We ran PBE+U on brownmillerite Ca₂CoAlO₅ and found that its maximum spin magnetic moment on a single atom is 2.950 Bohr magnetons.